a regular Si-Si bond with added H near the interface of nitrided SiO2 on Si(001) (z = 1.2 Å into Si, with z = 0 at interface 1) was studied in r²SCAN (remark: one site in one model; a metastable level in HSE06; the defect moves or rebonds away from this site; the same calculation in HSE06 missed its lab check), where its (+1/0) charge transition level above the Si VBM equals 0.58 eV and its (0/-1) charge transition level above the Si VBM equals 0.58 eV.